DFT results

Within DFT-r2SCAN, Zr₄Zn₂In₅ [P2/m, monoclinic] is found to have a permittivity at 633 nm (ε1) of 4.9 and a permittivity at 633 nm (ε2) of 22.